Relaxed structures from a DFT study of interstitial H in amorphous In-Mg oxide (In:Mg = 5:1)

They can include metastable forms and reference structures, such as a clean host or a free molecule. Learned potentials proposed many of the starting structures, and made any amorphous part.

A periodic cell (HIn50Mg10O85, charge -1), relaxed in r2SCAN:
146
Lattice="12.3236 0 0 0 12.3236 0 0 0 12.3236" pbc="T T T"
O 4.437 5.545 0.039
O 8.885 1.64 0.155
O 6.415 7.497 0.217
O 11.292 6.462 0.389
In 1.087 6.616 0.424
In 6.523 5.377 0.569
O 9.48 8.788 0.563
O 10.82 11.462 0.626
O 3.149 2.833 0.77
O 12 3.304 1.214
O 4.049 0.306 1.428
In 11.783 0.901 1.377
O 6.255 3.358 1.368
O 2.019 10.153 1.419
O 8.594 5.584 1.465
In 12.047 9.767 1.6
Mg 5.965 11.85 1.571
O 4.044 7.758 1.681
O 1.788 5.392 1.943
O 8.344 11.725 1.899
In 9.949 7.155 2.07
O 0.69 7.831 2.096
O 1.365 1.297 2.192
Mg 6.05 7.98 2.249
O 6.264 10.038 2.217
In 4.696 2.25 2.303
In 1.696 3.319 2.331
In 3.838 5.746 2.383
O 8.833 3.217 2.537
In 8.576 9.803 2.527
O 5.946 5.881 2.623
O 0.13 11.439 2.744
In 2.349 11.858 2.669
In 8.519 1.225 2.839
O 8.079 7.805 2.908
In 2.575 8.649 2.866
O 6.307 0.96 3.004
In 10.879 3.658 3.003
O 10.704 1.389 3.111
O 10.608 9.036 3.051
O 3.641 3.814 3.282
In 7.448 4.541 3.258
O 10.897 5.834 3.425
Mg 0.673 6.121 3.543
O 3.559 10.466 3.881
O 0.48 3.901 3.993
O 2.895 6.783 4.17
In 5.692 10.363 4.218
O 5.714 8.273 4.255
In 11.777 0.084 4.436
H 9.757 3.665 4.545
O 1.195 8.992 4.472
O 7.901 9.971 4.557
O 6.264 3.513 4.763
O 4.133 1.624 4.86
O 1.535 12.18 4.894
O 8.404 0.914 5.016
O 8.21 5.658 5.007
In 7.805 7.854 5.015
In 11.469 9.076 5.066
In 6.23 1.397 5.164
Mg 4.114 3.651 5.205
O 10.7 10.949 5.438
In 4.561 7.123 5.462
In 10.352 5.883 5.566
O 0.289 6.276 5.572
In 2.299 10.339 5.693
O 6.109 11.654 5.83
In 9.746 2.495 5.89
O 11.562 1.473 5.971
O 9.894 7.879 5.957
In 8.65 11.179 6.021
In 2.504 1.204 6.123
In 0.675 4.242 6.13
Mg 1.652 7.552 6.136
O 4.703 5.228 6.299
O 3.436 8.67 6.435
O 2.474 3.287 6.461
O 10.967 4.181 6.538
In 6.889 4.76 6.451
O 6.524 7.208 6.619
O 0.54 9.153 6.83
O 8.095 3.042 6.98
O 3.145 11.697 7.146
O 5.682 1.683 7.473
O 8.214 9.611 7.505
O 9.401 12.251 7.638
In 5.176 11.918 7.732
In 11.484 0.692 7.884
O 2.521 6.712 7.914
O 1.36 1.257 8.004
O 9.5 5.836 8.136
Mg 9.36 7.932 8.091
In 6.45 8.609 8.148
In 7.92 1.318 8.172
Mg 4.404 5.688 8.276
O 0.556 4.324 8.462
Mg 10.827 4.291 8.532
O 6.323 4.81 8.51
O 10.396 2.291 8.625
Mg 2.058 3.03 8.628
In 3.405 8.592 8.595
O 5.038 9.992 8.626
In 12.28 9.318 8.762
O 6.941 11.899 8.918
O 12.267 11.466 9.014
Mg 8.788 10.788 9.136
In 2.139 11.963 9.144
In 5.542 2.94 9.158
O 3.682 4.116 9.194
In 1.319 6.011 9.422
O 7.691 7.674 9.419
O 10.255 9.228 9.417
O 1.983 9.802 9.418
In 7.995 5.584 9.545
O 4.784 7.296 9.481
O 12.167 7.373 9.598
O 4.092 0.114 9.893
O 7.635 2.329 9.924
O 9.751 12.105 10.366
In 9.813 1.95 10.614
O 2.047 2.433 10.603
In 5.722 11.127 10.606
O 10.734 3.95 10.718
O 7.699 10.253 10.931
O 9.276 6.651 11.008
O 4.994 2.523 11.115
In 11.765 11.581 11.072
In 10.896 7.999 11.173
O 1.444 5.045 11.299
O 1.71 11.893 11.316
In 3.44 4.034 11.357
O 7.647 4.502 11.359
O 2.328 7.678 11.421
In 0.302 3.245 11.471
In 7.954 8.288 11.462
O 4.377 9.752 11.486
O 11.73 1.358 11.563
In 4.445 7.63 11.719
O 12.314 9.523 11.734
In 2.248 9.832 11.665
In 3.281 1.039 11.798
In 6.935 2.287 11.976
O 6.509 0.126 12.112
In 9.714 4.974 12.184
In 8.689 11.782 12.166

A periodic cell (HIn50Mg10O85, charge -1), relaxed in HSE06:
146
Lattice="12.3236 0 0 0 12.3236 0 0 0 12.3236" pbc="T T T"
O 4.436 5.534 0.037
O 8.867 1.635 0.137
O 6.41 7.491 0.208
O 11.289 6.488 0.38
In 1.082 6.612 0.433
In 6.522 5.373 0.553
O 9.457 8.789 0.574
O 10.84 11.477 0.636
O 3.137 2.831 0.749
O 12.033 3.293 1.233
O 6.267 3.349 1.313
O 4.042 0.32 1.41
In 11.806 0.896 1.395
O 8.603 5.574 1.446
O 2.028 10.15 1.428
In 12.058 9.771 1.611
Mg 5.952 11.853 1.572
O 4.052 7.753 1.695
O 1.799 5.387 1.941
O 8.368 11.723 1.909
In 9.938 7.157 2.06
O 0.698 7.829 2.103
O 1.377 1.293 2.225
In 4.708 2.267 2.233
Mg 6.05 7.976 2.245
O 6.271 10.05 2.235
In 1.705 3.316 2.337
In 3.844 5.747 2.385
In 8.576 9.803 2.545
O 8.829 3.205 2.572
O 5.954 5.854 2.601
In 2.357 11.851 2.663
O 0.147 11.435 2.756
In 8.516 1.216 2.851
O 8.083 7.807 2.915
In 2.573 8.638 2.867
O 6.293 0.98 2.987
In 10.882 3.649 2.991
O 10.613 9.03 3.042
O 10.711 1.382 3.113
O 3.66 3.792 3.26
In 7.451 4.54 3.258
O 10.883 5.824 3.409
Mg 0.666 6.115 3.531
O 3.555 10.467 3.879
O 0.474 3.902 3.984
O 2.922 6.78 4.157
O 5.71 8.262 4.249
In 5.689 10.342 4.223
In 11.79 0.083 4.441
H 9.761 3.659 4.543
O 1.2 8.989 4.483
O 7.902 9.963 4.576
O 6.278 3.496 4.76
O 4.133 1.633 4.935
O 1.532 12.178 4.923
O 8.383 0.902 5.011
O 8.193 5.649 5.016
In 7.801 7.843 5.011
In 6.211 1.379 5.144
In 11.469 9.069 5.059
Mg 4.102 3.646 5.199
O 10.701 10.939 5.402
In 10.35 5.875 5.533
In 4.556 7.13 5.468
O 0.293 6.273 5.554
In 2.307 10.337 5.687
O 6.072 11.646 5.817
In 9.737 2.486 5.878
O 9.896 7.859 5.935
O 11.527 1.445 5.986
In 8.682 11.178 6.017
In 2.499 1.199 6.146
In 0.662 4.252 6.118
Mg 1.633 7.561 6.149
O 4.714 5.231 6.285
O 2.438 3.286 6.448
In 6.884 4.717 6.439
O 3.419 8.66 6.441
O 10.957 4.19 6.525
O 6.51 7.255 6.611
O 0.51 9.148 6.831
O 8.115 3.027 6.991
O 3.145 11.686 7.155
O 5.712 1.665 7.502
O 8.263 9.627 7.507
O 9.395 12.269 7.636
In 5.173 11.911 7.73
In 11.487 0.702 7.906
O 2.501 6.712 7.922
O 1.371 1.248 8.018
Mg 9.379 7.931 8.11
In 6.492 8.665 8.108
In 7.902 1.305 8.179
O 9.503 5.844 8.168
Mg 4.394 5.684 8.275
O 0.541 4.332 8.449
Mg 10.813 4.284 8.522
O 6.325 4.805 8.485
Mg 2.04 3.035 8.629
In 3.416 8.578 8.601
O 5.042 9.973 8.604
O 10.43 2.29 8.666
In 12.292 9.327 8.765
O 6.931 11.876 8.918
O 12.269 11.473 9.026
Mg 8.807 10.796 9.148
In 2.146 11.945 9.143
In 5.542 2.949 9.151
O 3.685 4.1 9.184
In 1.287 6.007 9.407
O 7.66 7.7 9.416
O 10.274 9.235 9.417
O 1.993 9.793 9.415
In 7.968 5.623 9.525
O 4.731 7.264 9.517
O 12.188 7.404 9.627
O 4.088 0.094 9.902
O 7.63 2.323 9.921
O 9.764 12.107 10.385
In 9.826 1.951 10.632
O 2.033 2.451 10.608
In 5.726 11.122 10.611
O 10.738 3.949 10.75
O 7.709 10.263 10.946
O 9.279 6.708 10.983
O 4.988 2.522 11.096
In 11.777 11.596 11.086
In 10.9 8.034 11.181
In 3.435 4.039 11.345
O 7.646 4.551 11.322
O 1.442 5.058 11.286
O 1.719 11.89 11.311
In 0.301 3.254 11.492
O 2.325 7.704 11.487
In 7.941 8.301 11.467
O 4.382 9.745 11.474
O 11.739 1.365 11.592
In 4.436 7.622 11.723
In 2.257 9.837 11.676
In 3.275 1.046 11.775
O 12.309 9.544 11.754
In 6.927 2.262 11.947
O 6.508 0.114 12.116
In 9.696 5.033 12.135
In 8.698 11.786 12.178

A periodic cell (HIn50Mg10O85, charge -1), relaxed in r2SCAN:
146
Lattice="12.3236 0 0 0 12.3236 0 0 0 12.3236" pbc="T T T"
O 4.268 5.483 0.107
O 11.183 6.586 0.274
O 6.385 7.356 0.258
O 8.867 1.681 0.415
In 1.002 6.649 0.371
O 9.322 8.792 0.427
In 6.291 5.227 0.618
O 10.976 11.574 0.716
O 3.016 2.786 0.791
O 11.953 3.352 1.11
In 11.656 1.156 1.262
O 2.048 10.26 1.441
O 4.031 0.326 1.538
O 6.298 3.267 1.455
In 12.119 9.886 1.54
Mg 5.969 11.841 1.602
O 9.117 5.138 1.69
O 4.072 7.758 1.709
O 1.656 5.403 1.942
O 8.311 11.652 1.853
O 0.701 7.919 2.033
In 10.007 7.181 2.053
O 6.227 9.996 2.23
In 1.609 3.289 2.335
Mg 6.039 7.92 2.279
O 1.131 1.18 2.384
In 3.738 5.746 2.381
In 4.679 2.216 2.474
In 8.501 9.738 2.486
O 5.937 5.835 2.609
In 8.538 1.235 2.707
In 10.776 4.012 2.793
O 8.088 7.693 2.85
O 10.552 9.123 2.826
In 2.378 11.862 2.811
In 2.589 8.683 2.854
O 6.405 0.981 2.987
O 10.647 1.377 3.032
O 3.544 3.836 3.27
O 0.25 10.963 3.272
In 7.459 4.667 3.425
O 11.073 6.039 3.465
O 8.969 3.228 3.634
Mg 0.805 6.372 3.613
O 0.241 3.666 3.882
O 3.551 10.382 3.954
O 2.955 6.765 4.109
In 5.7 10.316 4.248
In 11.971 0.322 4.342
O 5.767 8.22 4.296
O 7.91 9.939 4.541
O 1.227 8.684 4.558
O 4.246 1.66 4.656
In 11.58 9.426 4.713
O 6.202 3.652 4.822
O 8.485 0.735 4.854
O 1.705 12.253 4.976
O 8.309 5.723 5.097
In 7.831 7.841 5.051
In 6.342 1.479 5.184
Mg 4.074 3.725 5.209
In 4.563 7.12 5.514
O 10.851 11.19 5.504
In 9.559 2.439 5.571
O 0.423 6.031 5.634
In 10.553 6.123 5.593
O 10.011 8.188 5.599
In 2.23 10.271 5.753
O 6.149 11.699 5.757
O 11.542 1.651 5.917
In 8.748 11.183 5.933
In 0.436 3.886 5.973
In 2.858 1.166 6.229
O 10.632 4.111 6.232
Mg 1.58 7.494 6.266
O 2.379 3.23 6.36
O 4.626 5.258 6.356
O 3.42 8.613 6.486
In 6.956 4.758 6.631
O 7.697 2.522 6.686
O 6.57 7.158 6.71
O 0.553 9.207 6.876
O 3.193 11.529 7.212
O 4.866 1.548 7.38
O 8.242 9.551 7.534
Mg 9.861 8.424 7.621
In 5.256 11.718 7.635
In 11.475 0.608 7.731
O 10.43 6.544 7.736
O 9.435 12.107 7.664
O 1.368 1.181 7.92
H 9.578 6.014 7.914
O 2.423 6.726 8.002
O 8.633 4.87 8.096
In 8.162 1.335 8.31
O 0.282 4.149 8.341
Mg 10.534 4.125 8.332
Mg 4.207 5.587 8.3
Mg 1.875 2.97 8.546
In 6.746 8.283 8.486
O 10.26 2.143 8.598
O 5.982 4.535 8.58
In 3.523 8.554 8.626
O 5.272 9.826 8.647
In 0.148 9.364 8.866
O 6.892 12.063 8.889
O 12.304 11.509 9.035
In 5.111 2.677 9.078
Mg 8.809 10.788 9.12
O 3.401 4.055 9.182
In 0.998 5.893 9.202
In 2.174 11.999 9.156
O 10.352 9.358 9.331
O 2.147 9.842 9.468
In 7.497 5.572 9.635
O 4.732 7.137 9.602
O 12.308 7.503 9.825
O 4.075 0.156 10.03
O 7.746 2.294 10.08
O 9.701 12.123 10.451
O 1.942 2.395 10.593
O 10.636 3.99 10.624
In 5.699 11.129 10.563
In 9.767 1.994 10.716
O 9.104 6.764 10.71
O 7.673 10.242 10.822
O 4.939 2.591 11.139
In 10.769 8.149 11.099
In 11.773 11.639 11.069
O 1.332 5.112 11.188
In 0.218 3.33 11.343
In 3.275 4.023 11.334
O 1.682 11.92 11.348
In 7.771 8.278 11.413
O 11.675 1.432 11.47
O 7.59 4.562 11.497
O 4.44 9.747 11.527
O 2.333 7.786 11.595
O 12.274 9.609 11.693
In 2.3 9.89 11.697
In 4.396 7.61 11.783
In 3.217 1.033 11.875
In 6.868 2.236 11.993
In 9.639 5.158 11.996
O 6.503 0.098 12.115
In 8.646 11.732 12.175

A periodic cell (HIn50Mg10O85, charge -1), relaxed in HSE06:
146
Lattice="12.3236 0 0 0 12.3236 0 0 0 12.3236" pbc="T T T"
O 4.256 5.479 0.1
O 6.373 7.356 0.241
O 11.19 6.603 0.269
O 8.821 1.658 0.421
In 1.002 6.645 0.39
O 9.325 8.791 0.434
In 6.275 5.216 0.59
O 11.039 11.577 0.742
O 3 2.783 0.778
O 11.975 3.337 1.143
In 11.699 1.141 1.301
O 6.255 3.251 1.387
O 2.06 10.256 1.446
In 12.138 9.889 1.548
O 4.025 0.338 1.551
Mg 5.953 11.843 1.608
O 9.146 5.149 1.673
O 4.08 7.749 1.714
O 8.337 11.632 1.835
O 1.665 5.404 1.953
In 10.013 7.19 2.043
O 0.715 7.924 2.04
O 6.232 10.008 2.248
Mg 6.045 7.915 2.271
O 1.169 1.186 2.393
In 1.619 3.294 2.351
In 3.747 5.748 2.379
In 4.684 2.214 2.462
In 8.51 9.741 2.506
O 5.965 5.809 2.582
In 8.56 1.215 2.687
In 10.793 4.04 2.785
O 8.099 7.705 2.849
O 10.562 9.12 2.817
In 2.373 11.851 2.819
In 2.598 8.68 2.853
O 6.423 1.002 2.965
O 10.656 1.325 3.047
O 3.564 3.834 3.255
O 0.274 10.958 3.282
In 7.484 4.673 3.431
O 11.075 6.051 3.462
O 8.993 3.225 3.607
Mg 0.814 6.405 3.615
O 0.237 3.661 3.887
O 3.546 10.371 3.957
O 2.973 6.771 4.095
O 5.769 8.211 4.29
In 5.697 10.299 4.252
In 11.961 0.282 4.375
O 1.225 8.674 4.564
O 7.909 9.935 4.557
O 4.272 1.681 4.672
In 11.582 9.396 4.697
O 8.479 0.724 4.838
O 6.241 3.659 4.832
In 7.834 7.837 5.04
O 1.711 12.251 4.99
O 8.315 5.725 5.093
In 6.362 1.474 5.154
Mg 4.086 3.723 5.202
In 9.562 2.422 5.547
In 4.56 7.124 5.51
O 10.831 11.138 5.472
O 0.42 6.044 5.627
In 10.552 6.113 5.588
O 10.016 8.171 5.594
O 6.112 11.705 5.736
In 2.234 10.269 5.756
O 11.502 1.598 5.937
In 8.767 11.182 5.934
In 0.449 3.92 5.965
In 2.862 1.17 6.235
O 10.642 4.093 6.214
O 2.366 3.223 6.343
O 4.621 5.268 6.341
Mg 1.57 7.506 6.281
O 3.423 8.607 6.487
In 6.966 4.753 6.631
O 7.717 2.491 6.686
O 6.576 7.172 6.688
O 0.578 9.232 6.883
O 3.195 11.53 7.215
O 4.823 1.542 7.415
O 8.256 9.558 7.537
Mg 9.861 8.414 7.619
In 5.255 11.727 7.622
O 10.409 6.532 7.714
O 9.439 12.115 7.667
In 11.478 0.636 7.78
O 1.375 1.181 7.939
H 9.567 6.004 7.901
O 2.404 6.733 8.005
O 8.619 4.872 8.102
In 8.166 1.333 8.329
Mg 10.525 4.112 8.317
O 0.276 4.172 8.33
Mg 4.19 5.6 8.289
In 6.754 8.301 8.455
O 10.263 2.142 8.642
Mg 1.85 2.975 8.561
O 5.976 4.546 8.559
In 3.52 8.559 8.622
O 5.274 9.825 8.627
In 0.151 9.38 8.862
O 6.871 12.077 8.885
In 5.071 2.723 9.053
Mg 8.834 10.781 9.12
O 12.302 11.523 9.059
O 3.376 4.076 9.184
In 0.998 5.897 9.215
In 2.178 11.992 9.16
O 10.368 9.358 9.316
O 2.146 9.84 9.47
In 7.475 5.64 9.605
O 4.685 7.138 9.608
O 12.303 7.514 9.796
O 4.048 0.124 10.075
O 7.775 2.266 10.109
In 5.681 11.111 10.549
O 9.707 12.108 10.482
O 1.918 2.413 10.602
O 10.634 3.981 10.673
O 9.12 6.81 10.705
In 9.771 1.992 10.756
O 7.658 10.223 10.806
O 4.925 2.595 11.099
In 10.787 8.16 11.092
In 11.781 11.646 11.095
O 1.319 5.114 11.195
In 3.261 4.02 11.336
In 0.209 3.334 11.382
In 7.78 8.281 11.442
O 1.677 11.916 11.357
O 11.667 1.437 11.511
O 7.583 4.63 11.458
O 4.429 9.731 11.512
O 2.323 7.794 11.634
O 12.27 9.611 11.698
In 2.3 9.891 11.7
In 4.383 7.604 11.777
In 3.193 1.034 11.877
In 6.834 2.201 11.971
In 9.62 5.197 11.972
O 6.481 0.07 12.11
In 8.601 11.732 12.159

A periodic cell (In50Mg10O85), relaxed in r2SCAN:
145
Lattice="12.3236 0 0 0 12.3236 0 0 0 12.3236" pbc="T T T"
O 4.296 5.585 0.06
O 6.5 7.384 0.12
In 1.118 6.636 0.278
O 8.837 1.728 0.422
O 11.301 6.55 0.403
In 6.302 5.27 0.567
O 9.401 8.706 0.601
O 10.694 11.531 0.559
O 3.382 2.953 0.786
O 12.01 3.343 1.104
In 11.757 0.924 1.253
O 6.393 3.358 1.543
O 2.165 10.291 1.52
O 4.088 0.343 1.628
O 1.496 1.291 1.715
O 9.193 5.128 1.716
O 4.185 7.802 1.707
Mg 6.013 11.877 1.667
In 12.24 9.828 1.768
O 1.733 5.409 1.88
O 0.84 7.873 2.022
O 8.277 11.697 1.951
In 10.061 7.121 2.172
In 1.687 3.345 2.254
Mg 6.137 7.949 2.276
O 6.295 10.007 2.256
In 3.79 5.792 2.363
In 4.743 2.277 2.51
In 8.604 9.758 2.494
O 5.981 5.886 2.572
In 8.57 1.317 2.692
O 0.159 11.654 2.675
In 10.829 3.917 2.808
In 2.429 11.942 2.838
O 10.716 1.513 2.939
O 8.137 7.715 2.873
In 2.697 8.733 2.857
O 6.44 1.044 3.041
O 10.649 9.106 3.005
O 3.572 3.918 3.293
In 7.437 4.605 3.374
Mg 0.836 6.336 3.531
O 11.121 5.965 3.558
O 8.973 3.238 3.674
O 0.34 3.511 3.869
O 3.637 10.416 4.021
O 2.892 6.902 4.058
O 5.8 8.232 4.295
O 1.113 9.166 4.341
In 5.772 10.33 4.261
In 11.87 0.347 4.36
O 4.191 1.635 4.571
O 7.988 9.885 4.62
O 8.54 0.793 4.806
O 1.631 12.293 4.849
O 6.187 3.618 4.863
In 7.869 7.753 5.013
In 11.455 9.208 5.043
O 8.24 5.646 5.095
Mg 4.055 3.715 5.207
In 6.291 1.471 5.264
O 10.891 11.145 5.382
In 4.516 7.187 5.454
In 9.478 2.496 5.642
O 0.519 5.993 5.572
In 2.242 10.258 5.726
In 10.667 6.112 5.78
O 9.883 8.02 5.784
In 8.82 11.323 5.771
O 6.248 11.654 5.816
O 11.46 1.621 5.949
In 0.459 3.828 5.958
In 2.825 1.146 6.159
O 10.632 4.098 6.216
O 4.521 5.338 6.267
O 2.404 3.201 6.353
Mg 1.606 7.374 6.371
O 3.298 8.526 6.537
In 6.872 4.849 6.562
O 6.559 7.165 6.664
O 7.723 2.375 6.827
O 0.468 9.027 6.832
O 3.115 11.52 7.135
O 4.885 1.471 7.161
In 5.18 11.684 7.647
O 9.424 11.757 7.68
In 11.502 0.642 7.779
O 1.383 1.159 7.92
O 10.999 6.233 7.981
O 2.295 6.617 8.119
O 8.528 5.144 8.221
Mg 4.067 5.458 8.207
O 0.252 3.986 8.284
Mg 10.521 4.18 8.284
O 5.825 4.263 8.293
In 8.243 1.064 8.395
In 6.29 8.17 8.411
O 10.201 2.11 8.558
Mg 1.811 2.927 8.581
O 5.044 9.794 8.625
Mg 9.352 6.918 8.746
In 3.288 8.439 8.742
In 12.278 9.338 8.784
O 6.914 11.824 8.88
In 4.847 2.389 9.009
O 12.299 11.512 8.999
O 3.362 3.917 9.133
In 0.562 5.909 9.063
O 8.156 8.535 9.061
In 2.188 11.982 9.166
Mg 8.752 10.587 9.324
O 4.809 7.074 9.45
O 1.996 9.842 9.445
In 7.326 4.308 9.646
O 4.243 0.299 9.659
O 10.498 9.713 9.932
O 0.059 7.64 10.013
O 7.812 2.3 10.055
O 9.478 12.271 10.357
O 10.654 3.989 10.61
In 5.687 11.217 10.614
O 2.005 2.387 10.747
O 9.352 6.841 10.737
In 9.839 2.009 10.763
O 5.348 3.136 10.9
In 11.531 11.464 10.969
O 1.316 5.112 11.075
O 7.61 10.307 11.107
In 3.359 4.071 11.267
O 1.804 11.904 11.285
O 11.727 1.34 11.444
In 0.233 3.323 11.389
In 10.95 8.235 11.412
In 7.982 8.317 11.378
O 2.458 7.807 11.52
O 4.419 9.817 11.481
O 7.748 4.563 11.618
In 2.268 9.895 11.732
In 4.487 7.713 11.85
In 9.75 5.216 12.022
O 0.099 9.675 11.99
In 6.867 2.273 12.076
O 6.433 0.21 12.155
In 8.625 11.831 12.242
In 2.794 1.077 12.316
